DFT results

Calculations on La₄Ni₃PdZn₂ (Cm) with MACE-MPA-0 (machine-learned potential) yield a formation energy of -0.46 eV/atom.